Relaxed structures from a DFT study of these cases:
- the etch step (*Si)2(*SiH)CH + H2O2(g) → (*Si)(*SiH)CH(OH) + *Si(OH) (H2O2 breaking the C-Si back bond; C in place of the reacting Si atom) on Si(100)-(2×1), with one H on each dimer atom
- the etch step H2O2(g) → H2O (near the surface, with no covalent bond to it) + O (on the site's neighbour Si and a further Si), with the surface's Si-Si parted (the first reaction of H2O2 near the C-Si back bond of (*Si)2(*SiH)CH; C in place of the reacting Si atom) on Si(100)-(2×1), with one H on each dimer atom

They can include metastable forms, forms that only their symmetry keeps from distorting, and reference structures, such as a clean host or a free molecule. Many lattices were held, and may come from another functional. Learned potentials proposed many of the starting structures, and made any amorphous part.

A slab (1 C, 26 H, 2 O and 55 Si atoms), relaxed in r2SCAN+rVV10 with the first 32 atoms held:
84
Lattice="10.8715 0 0 0 10.8715 0 0 0 25" pbc="T T F"
H 0.806 0.806 6.005
H 6.239 0.804 6
H 1.912 1.912 6.005
H 7.35 1.914 6
H 3.524 3.524 6.005
H 8.957 3.522 6
H 4.63 4.63 6.005
H 10.068 4.632 6
H 0.804 6.239 6
H 6.242 6.242 6.005
H 7.348 7.348 6.005
H 1.914 7.35 6
H 3.522 8.957 6
H 8.959 8.959 6.005
H 4.632 10.068 6
H 10.066 10.066 6.005
Si 0 0 6.928
Si 5.436 0 6.928
Si 2.718 2.718 6.928
Si 8.154 2.718 6.928
Si 0 5.436 6.928
Si 5.436 5.436 6.928
Si 2.718 8.154 6.928
Si 8.154 8.154 6.928
Si 4.077 1.359 8.287
Si 9.513 1.359 8.287
Si 1.359 4.077 8.287
Si 6.795 4.077 8.287
Si 4.077 6.795 8.287
Si 9.513 6.795 8.287
Si 1.359 9.513 8.287
Si 6.795 9.513 8.287
Si 8.133 0.022 9.637
Si 5.455 2.696 9.641
Si 10.866 2.725 9.624
Si 8.135 5.433 9.61
Si 2.704 5.46 9.64
Si 0.043 8.124 9.643
Si 5.398 8.193 9.657
Si 2.746 10.838 9.687
Si 4.091 4.092 10.92
Si 6.788 6.821 10.919
Si 9.539 9.523 10.896
Si 1.387 1.399 10.958
Si 9.451 4.047 10.961
Si 6.777 1.343 11.071
Si 1.377 6.78 11.092
Si 4.062 9.461 11.175
Si 5.491 5.404 12.239
Si 8.15 8.202 12.207
Si 0.06 10.84 12.224
Si 2.699 2.84 12.295
Si 10.741 5.427 12.309
Si 8.204 2.667 12.417
Si 5.403 0.051 12.521
Si 2.763 7.999 12.634
Si 9.479 6.916 13.637
Si 9.617 1.241 13.681
Si 1.187 4.079 13.665
Si 6.872 4.144 13.658
Si 6.891 9.495 13.709
Si 1.349 9.581 13.749
Si 3.993 1.563 13.769
Si 4.291 6.495 13.923
O 1.661 5.35 14.608
Si 0.469 2.215 14.926
Si 5.119 3.3 14.948
Si 7.763 5.966 14.88
Si 6.061 7.675 14.904
Si 10.4 8.663 14.915
Si 8.693 10.361 14.931
Si 2.216 0.56 14.954
C 4.375 5.053 15.377
H 2.147 5.155 15.446
H 5.282 5.417 15.889
H 0.044 2.587 16.309
H 5.566 2.801 16.283
H 8.149 5.564 16.267
H 5.711 7.986 16.328
H 10.732 8.231 16.306
H 8.323 10.759 16.322
H 2.573 0.198 16.358
O 3.367 4.968 16.415
H 3.442 5.752 16.975

A slab (1 C, 26 H, 2 O and 55 Si atoms), relaxed in r2SCAN+rVV10 with the first 32 atoms held:
84
Lattice="10.8715 0 0 0 10.8715 0 0 0 25" pbc="T T F"
H 0.806 0.806 6.005
H 6.239 0.804 6
H 1.912 1.912 6.005
H 7.35 1.914 6
H 3.524 3.524 6.005
H 8.957 3.522 6
H 4.63 4.63 6.005
H 10.068 4.632 6
H 0.804 6.239 6
H 6.242 6.242 6.005
H 7.348 7.348 6.005
H 1.914 7.35 6
H 3.522 8.957 6
H 8.959 8.959 6.005
H 4.632 10.068 6
H 10.066 10.066 6.005
Si 0 0 6.928
Si 5.436 0 6.928
Si 2.718 2.718 6.928
Si 8.154 2.718 6.928
Si 0 5.436 6.928
Si 5.436 5.436 6.928
Si 2.718 8.154 6.928
Si 8.154 8.154 6.928
Si 4.077 1.359 8.287
Si 9.513 1.359 8.287
Si 1.359 4.077 8.287
Si 6.795 4.077 8.287
Si 4.077 6.795 8.287
Si 9.513 6.795 8.287
Si 1.359 9.513 8.287
Si 6.795 9.513 8.287
Si 8.133 0.02 9.645
Si 5.472 2.681 9.625
Si 10.834 2.748 9.643
Si 2.69 5.464 9.636
Si 0.011 8.14 9.642
Si 5.406 8.191 9.643
Si 8.193 5.412 9.651
Si 2.744 10.834 9.651
Si 1.336 1.346 10.892
Si 4.088 4.064 10.867
Si 6.81 6.82 10.891
Si 9.505 9.516 10.936
Si 6.8 1.354 11.082
Si 9.53 4.086 11.123
Si 1.346 6.806 11.071
Si 4.069 9.496 11.123
Si 10.869 0.009 12.244
Si 2.707 2.712 12.156
Si 5.449 5.441 12.15
Si 8.144 8.155 12.251
Si 5.429 0.022 12.497
Si 8.134 2.725 12.497
Si 0.058 5.446 12.525
Si 2.707 8.095 12.523
Si 9.621 1.338 13.735
Si 3.975 1.49 13.696
Si 1.67 4.109 13.714
Si 6.666 4.178 13.698
Si 4.053 6.48 13.7
Si 9.435 6.867 13.742
Si 6.814 9.405 13.74
Si 1.284 9.592 13.736
C 3.261 4.897 14.53
Si 4.645 3.511 14.758
Si 2.218 0.535 14.925
Si 0.6 2.316 14.915
Si 7.618 5.936 14.929
Si 5.833 7.553 14.921
Si 10.323 8.7 14.923
Si 8.63 10.398 14.933
H 2.983 5.186 15.553
H 4.822 3.334 16.229
O 0.591 5.598 16.219
H 2.616 0.174 16.32
H 0.207 2.641 16.324
H 7.974 5.533 16.324
H 5.481 7.938 16.322
H 8.277 10.758 16.339
H 10.655 8.385 16.356
H 1.086 7.33 16.762
O 1.54 6.475 16.887
H 0.244 5.096 16.972

A slab (1 C, 26 H, 2 O and 55 Si atoms), relaxed in r2SCAN+rVV10 with the first 32 atoms held:
84
Lattice="10.8715 0 0 0 10.8715 0 0 0 25" pbc="T T F"
H 0.806 0.806 6.005
H 6.239 0.804 6
H 1.912 1.912 6.005
H 7.35 1.914 6
H 3.524 3.524 6.005
H 8.957 3.522 6
H 4.63 4.63 6.005
H 10.068 4.632 6
H 0.804 6.239 6
H 6.242 6.242 6.005
H 7.348 7.348 6.005
H 1.914 7.35 6
H 3.522 8.957 6
H 8.959 8.959 6.005
H 4.632 10.068 6
H 10.066 10.066 6.005
Si 0 0 6.928
Si 5.436 0 6.928
Si 2.718 2.718 6.928
Si 8.154 2.718 6.928
Si 0 5.436 6.928
Si 5.436 5.436 6.928
Si 2.718 8.154 6.928
Si 8.154 8.154 6.928
Si 4.077 1.359 8.287
Si 9.513 1.359 8.287
Si 1.359 4.077 8.287
Si 6.795 4.077 8.287
Si 4.077 6.795 8.287
Si 9.513 6.795 8.287
Si 1.359 9.513 8.287
Si 6.795 9.513 8.287
Si 8.131 0.025 9.647
Si 5.471 2.688 9.636
Si 10.832 2.748 9.642
Si 2.699 5.459 9.633
Si 0.009 8.143 9.63
Si 5.407 8.189 9.646
Si 2.753 10.822 9.648
Si 8.184 5.414 9.653
Si 1.338 1.333 10.87
Si 4.097 4.079 10.893
Si 6.809 6.826 10.905
Si 9.513 9.521 10.925
Si 1.338 6.798 11.04
Si 6.796 1.356 11.096
Si 9.513 4.081 11.119
Si 4.067 9.479 11.134
Si 2.718 2.677 12.135
Si 0.003 0.012 12.237
Si 5.455 5.469 12.203
Si 8.173 8.153 12.245
Si 5.437 0.005 12.511
Si 8.118 2.739 12.519
Si 0.066 5.43 12.491
Si 2.669 8.084 12.506
Si 9.635 1.35 13.724
Si 3.982 1.478 13.696
Si 1.629 4.04 13.67
Si 3.913 6.407 13.697
Si 9.495 6.872 13.717
Si 6.91 9.452 13.739
Si 1.283 9.59 13.731
Si 6.658 4.205 13.753
C 3.176 4.835 14.497
Si 4.607 3.506 14.767
Si 2.221 0.525 14.921
Si 0.591 2.296 14.918
Si 10.362 8.69 14.948
Si 8.701 10.42 14.93
Si 7.762 5.908 14.968
O 4.682 7.179 14.961
Si 6.228 7.727 15.218
H 2.887 5.162 15.509
H 4.747 3.335 16.242
H 3.228 7.521 16.193
H 2.619 0.158 16.315
H 0.208 2.664 16.314
H 8.215 5.431 16.309
H 8.3 10.779 16.322
O 2.304 7.309 16.392
H 10.669 8.344 16.366
H 6.23 8.229 16.62
H 1.951 8.079 16.848

A slab (1 C, 26 H, 2 O and 55 Si atoms), relaxed in r2SCAN+rVV10 with the first 32 atoms held:
84
Lattice="10.8715 0 0 0 10.8715 0 0 0 25" pbc="T T F"
H 0.806 0.806 6.005
H 6.239 0.804 6
H 1.912 1.912 6.005
H 7.35 1.914 6
H 3.524 3.524 6.005
H 8.957 3.522 6
H 4.63 4.63 6.005
H 10.068 4.632 6
H 0.804 6.239 6
H 6.242 6.242 6.005
H 7.348 7.348 6.005
H 1.914 7.35 6
H 3.522 8.957 6
H 8.959 8.959 6.005
H 4.632 10.068 6
H 10.066 10.066 6.005
Si 0 0 6.928
Si 5.436 0 6.928
Si 2.718 2.718 6.928
Si 8.154 2.718 6.928
Si 0 5.436 6.928
Si 5.436 5.436 6.928
Si 2.718 8.154 6.928
Si 8.154 8.154 6.928
Si 4.077 1.359 8.287
Si 9.513 1.359 8.287
Si 1.359 4.077 8.287
Si 6.795 4.077 8.287
Si 4.077 6.795 8.287
Si 9.513 6.795 8.287
Si 1.359 9.513 8.287
Si 6.795 9.513 8.287
Si 8.133 0.021 9.644
Si 5.473 2.681 9.626
Si 10.834 2.748 9.643
Si 2.691 5.462 9.636
Si 0.013 8.141 9.641
Si 5.407 8.19 9.643
Si 8.192 5.41 9.652
Si 2.745 10.832 9.651
Si 1.337 1.345 10.889
Si 4.091 4.065 10.868
Si 6.809 6.817 10.892
Si 9.506 9.517 10.934
Si 6.801 1.354 11.084
Si 9.528 4.083 11.124
Si 1.349 6.808 11.069
Si 4.071 9.495 11.124
Si 10.865 0.012 12.242
Si 2.716 2.703 12.152
Si 5.444 5.445 12.157
Si 8.146 8.154 12.247
Si 5.436 0.017 12.5
Si 8.133 2.723 12.501
Si 0.06 5.444 12.519
Si 2.711 8.095 12.522
Si 9.623 1.338 13.741
Si 3.981 1.487 13.699
Si 1.676 4.102 13.7
Si 6.665 4.179 13.699
Si 4.049 6.485 13.715
Si 9.435 6.862 13.735
Si 6.821 9.4 13.743
Si 1.284 9.592 13.726
C 3.256 4.897 14.531
Si 4.642 3.512 14.76
Si 2.217 0.534 14.922
Si 0.604 2.32 14.919
Si 7.62 5.935 14.929
Si 5.837 7.553 14.928
Si 10.33 8.689 14.923
Si 8.637 10.392 14.94
H 2.97 5.174 15.556
H 4.815 3.336 16.232
H 2.611 0.165 16.317
H 0.218 2.665 16.322
H 7.983 5.533 16.321
H 5.504 7.943 16.33
H 10.692 8.338 16.337
H 8.284 10.747 16.347
H 1.679 8.047 16.351
O 2.447 7.473 16.525
O 1.776 6.326 17.116
H 2.046 6.424 18.04

A slab (1 C, 26 H, 2 O and 55 Si atoms), relaxed in r2SCAN+rVV10 with the first 32 atoms held:
84
Lattice="10.8715 0 0 0 10.8715 0 0 0 25" pbc="T T F"
H 0.806 0.806 6.005
H 6.239 0.804 6
H 1.912 1.912 6.005
H 7.35 1.914 6
H 3.524 3.524 6.005
H 8.957 3.522 6
H 4.63 4.63 6.005
H 10.068 4.632 6
H 0.804 6.239 6
H 6.242 6.242 6.005
H 7.348 7.348 6.005
H 1.914 7.35 6
H 3.522 8.957 6
H 8.959 8.959 6.005
H 4.632 10.068 6
H 10.066 10.066 6.005
Si 0 0 6.928
Si 5.436 0 6.928
Si 2.718 2.718 6.928
Si 8.154 2.718 6.928
Si 0 5.436 6.928
Si 5.436 5.436 6.928
Si 2.718 8.154 6.928
Si 8.154 8.154 6.928
Si 4.077 1.359 8.287
Si 9.513 1.359 8.287
Si 1.359 4.077 8.287
Si 6.795 4.077 8.287
Si 4.077 6.795 8.287
Si 9.513 6.795 8.287
Si 1.359 9.513 8.287
Si 6.795 9.513 8.287
Si 8.134 0.02 9.644
Si 5.473 2.68 9.625
Si 10.835 2.747 9.643
Si 2.691 5.463 9.636
Si 0.013 8.141 9.641
Si 5.406 8.19 9.643
Si 8.192 5.41 9.651
Si 2.744 10.832 9.65
Si 1.335 1.343 10.891
Si 4.091 4.065 10.867
Si 6.808 6.817 10.891
Si 9.508 9.518 10.935
Si 6.802 1.354 11.083
Si 9.529 4.084 11.124
Si 1.35 6.809 11.07
Si 4.067 9.494 11.123
Si 0.001 0.006 12.249
Si 2.715 2.703 12.151
Si 5.445 5.444 12.157
Si 8.147 8.154 12.245
Si 5.431 0.019 12.495
Si 8.135 2.723 12.499
Si 0.061 5.446 12.519
Si 2.708 8.096 12.527
Si 9.625 1.338 13.738
Si 3.979 1.486 13.697
Si 1.675 4.1 13.699
Si 6.665 4.176 13.698
Si 4.046 6.482 13.713
Si 9.438 6.866 13.736
Si 6.82 9.405 13.734
Si 1.287 9.589 13.744
C 3.256 4.892 14.531
Si 4.643 3.509 14.759
Si 2.219 0.535 14.928
Si 0.603 2.319 14.921
Si 7.624 5.934 14.925
Si 5.842 7.552 14.912
Si 10.327 8.698 14.926
Si 8.632 10.395 14.933
H 2.968 5.172 15.554
H 4.816 3.332 16.231
O 2.573 7.572 16.239
H 2.621 0.181 16.323
H 0.216 2.669 16.321
H 7.984 5.539 16.321
H 5.511 7.948 16.319
H 8.27 10.75 16.338
H 10.638 8.367 16.359
H 0.853 7.1 16.831
O 1.702 6.628 16.92
H 3.141 7.856 16.971

A slab (1 C, 26 H, 2 O and 55 Si atoms), relaxed in r2SCAN+rVV10 with the first 32 atoms held:
84
Lattice="10.8715 0 0 0 10.8715 0 0 0 25" pbc="T T F"
H 0.806 0.806 6.005
H 6.239 0.804 6
H 1.912 1.912 6.005
H 7.35 1.914 6
H 3.524 3.524 6.005
H 8.957 3.522 6
H 4.63 4.63 6.005
H 10.068 4.632 6
H 0.804 6.239 6
H 6.242 6.242 6.005
H 7.348 7.348 6.005
H 1.914 7.35 6
H 3.522 8.957 6
H 8.959 8.959 6.005
H 4.632 10.068 6
H 10.066 10.066 6.005
Si 0 0 6.928
Si 5.436 0 6.928
Si 2.718 2.718 6.928
Si 8.154 2.718 6.928
Si 0 5.436 6.928
Si 5.436 5.436 6.928
Si 2.718 8.154 6.928
Si 8.154 8.154 6.928
Si 4.077 1.359 8.287
Si 9.513 1.359 8.287
Si 1.359 4.077 8.287
Si 6.795 4.077 8.287
Si 4.077 6.795 8.287
Si 9.513 6.795 8.287
Si 1.359 9.513 8.287
Si 6.795 9.513 8.287
Si 8.134 0.02 9.644
Si 5.473 2.68 9.625
Si 10.835 2.748 9.644
Si 2.691 5.463 9.635
Si 0.013 8.141 9.641
Si 5.406 8.191 9.643
Si 8.193 5.41 9.651
Si 2.744 10.833 9.651
Si 1.338 1.346 10.892
Si 4.09 4.064 10.866
Si 6.812 6.82 10.89
Si 9.507 9.516 10.934
Si 6.801 1.354 11.083
Si 9.531 4.086 11.123
Si 1.345 6.805 11.068
Si 4.07 9.497 11.123
Si 5.452 5.44 12.15
Si 0 0.007 12.244
Si 2.712 2.71 12.156
Si 8.148 8.153 12.249
Si 5.433 0.02 12.499
Si 8.135 2.724 12.497
Si 0.059 5.445 12.524
Si 2.708 8.094 12.518
Si 9.621 1.334 13.734
Si 3.981 1.491 13.697
Si 1.673 4.109 13.711
Si 6.668 4.177 13.699
Si 4.055 6.481 13.698
Si 9.439 6.867 13.743
Si 6.819 9.403 13.739
Si 1.289 9.589 13.735
C 3.26 4.901 14.531
Si 4.645 3.515 14.761
Si 2.224 0.531 14.924
Si 0.605 2.31 14.906
Si 7.62 5.937 14.927
Si 5.836 7.553 14.919
Si 10.332 8.696 14.926
Si 8.635 10.393 14.936
H 2.977 5.187 15.554
O 0.519 5.551 16.14
H 4.821 3.338 16.232
H 2.616 0.177 16.321
H 0.211 2.638 16.315
H 7.976 5.535 16.323
H 5.485 7.938 16.32
H 8.282 10.752 16.342
H 10.668 8.384 16.357
H 0.148 4.93 16.785
H 0.965 7.199 16.922
O 1.406 6.333 16.984

A slab (1 C, 26 H, 2 O and 55 Si atoms), relaxed in r2SCAN+rVV10 with the first 32 atoms held:
84
Lattice="10.8715 0 0 0 10.8715 0 0 0 25" pbc="T T F"
H 0.806 0.806 6.005
H 6.239 0.804 6
H 1.912 1.912 6.005
H 7.35 1.914 6
H 3.524 3.524 6.005
H 8.957 3.522 6
H 4.63 4.63 6.005
H 10.068 4.632 6
H 0.804 6.239 6
H 6.242 6.242 6.005
H 7.348 7.348 6.005
H 1.914 7.35 6
H 3.522 8.957 6
H 8.959 8.959 6.005
H 4.632 10.068 6
H 10.066 10.066 6.005
Si 0 0 6.928
Si 5.436 0 6.928
Si 2.718 2.718 6.928
Si 8.154 2.718 6.928
Si 0 5.436 6.928
Si 5.436 5.436 6.928
Si 2.718 8.154 6.928
Si 8.154 8.154 6.928
Si 4.077 1.359 8.287
Si 9.513 1.359 8.287
Si 1.359 4.077 8.287
Si 6.795 4.077 8.287
Si 4.077 6.795 8.287
Si 9.513 6.795 8.287
Si 1.359 9.513 8.287
Si 6.795 9.513 8.287
Si 2.729 0.002 9.596
Si 8.133 0.02 9.638
Si 10.827 2.759 9.646
Si 2.699 5.448 9.642
Si 0.035 8.114 9.645
Si 5.433 8.15 9.627
Si 5.46 2.709 9.653
Si 8.169 5.414 9.693
Si 1.322 1.34 10.875
Si 4.068 4.08 10.946
Si 9.504 9.488 10.899
Si 6.731 6.76 10.994
Si 4.116 9.566 10.956
Si 6.822 1.383 11.077
Si 1.387 6.782 11.091
Si 9.553 4.097 11.158
Si 10.822 0.017 12.208
Si 2.75 2.606 12.175
Si 8.198 8.086 12.223
Si 2.726 8.301 12.319
Si 5.27 5.488 12.382
Si 5.503 10.807 12.406
Si 8.113 2.766 12.53
Si 0.147 5.386 12.598
Si 4 1.244 13.624
Si 1.234 9.564 13.636
Si 9.575 1.304 13.727
Si 9.457 6.796 13.746
Si 6.966 9.438 13.673
Si 1.63 3.814 13.811
Si 6.581 4.134 13.798
Si 4.082 7.128 13.8
H 3.634 5.027 14.369
Si 2.213 0.385 14.898
Si 4.767 3.009 14.897
C 3.205 4.182 14.917
O 2.845 6.968 14.903
Si 10.375 8.624 14.914
Si 8.706 10.362 14.93
Si 0.537 2.105 14.954
Si 7.615 5.921 14.961
Si 6.034 7.733 14.958
H 2.878 6.354 15.662
O 2.948 4.695 16.243
H 5.059 2.668 16.319
H 5.689 8.164 16.346
H 10.813 8.298 16.302
H 8.285 10.713 16.318
H 2.636 10.845 16.269
H 0.202 2.481 16.365
H 7.989 5.586 16.367
H 2.319 4.111 16.683

A slab (1 C, 26 H, 2 O and 55 Si atoms), relaxed in r2SCAN+rVV10 with the first 32 atoms held:
84
Lattice="10.8715 0 0 0 10.8715 0 0 0 25" pbc="T T F"
H 0.806 0.806 6.005
H 6.239 0.804 6
H 1.912 1.912 6.005
H 7.35 1.914 6
H 3.524 3.524 6.005
H 8.957 3.522 6
H 4.63 4.63 6.005
H 10.068 4.632 6
H 0.804 6.239 6
H 6.242 6.242 6.005
H 7.348 7.348 6.005
H 1.914 7.35 6
H 3.522 8.957 6
H 8.959 8.959 6.005
H 4.632 10.068 6
H 10.066 10.066 6.005
Si 0 0 6.928
Si 5.436 0 6.928
Si 2.718 2.718 6.928
Si 8.154 2.718 6.928
Si 0 5.436 6.928
Si 5.436 5.436 6.928
Si 2.718 8.154 6.928
Si 8.154 8.154 6.928
Si 4.077 1.359 8.287
Si 9.513 1.359 8.287
Si 1.359 4.077 8.287
Si 6.795 4.077 8.287
Si 4.077 6.795 8.287
Si 9.513 6.795 8.287
Si 1.359 9.513 8.287
Si 6.795 9.513 8.287
Si 8.134 0.022 9.637
Si 5.455 2.697 9.641
Si 10.865 2.725 9.624
Si 8.134 5.434 9.61
Si 2.704 5.461 9.641
Si 0.044 8.124 9.643
Si 5.398 8.191 9.656
Si 2.746 10.837 9.687
Si 4.093 4.094 10.922
Si 6.788 6.821 10.922
Si 9.54 9.524 10.896
Si 1.386 1.4 10.956
Si 9.449 4.047 10.959
Si 6.777 1.343 11.07
Si 1.375 6.78 11.092
Si 4.061 9.457 11.174
Si 5.491 5.406 12.245
Si 8.152 8.203 12.206
Si 0.061 10.84 12.225
Si 2.697 2.842 12.293
Si 10.738 5.427 12.305
Si 8.205 2.668 12.418
Si 5.405 0.045 12.514
Si 2.76 7.997 12.636
Si 9.479 6.917 13.636
Si 9.619 1.242 13.682
Si 1.187 4.085 13.665
Si 6.879 4.148 13.663
Si 6.892 9.496 13.707
Si 3.99 1.554 13.755
Si 1.347 9.579 13.751
Si 4.292 6.504 13.929
O 1.644 5.369 14.596
Si 0.473 2.218 14.923
Si 5.101 3.306 14.918
Si 7.762 5.975 14.885
Si 6.061 7.684 14.913
Si 10.399 8.662 14.919
Si 8.694 10.361 14.93
Si 2.216 0.56 14.951
C 4.367 5.066 15.349
H 2.118 5.202 15.448
H 5.289 5.429 15.841
H 0.051 2.587 16.31
H 5.494 2.832 16.287
H 8.155 5.569 16.269
H 5.719 8.005 16.334
H 10.729 8.231 16.309
H 8.322 10.76 16.32
H 2.58 0.208 16.357
O 3.357 5.119 16.386
H 3.531 4.414 17.021
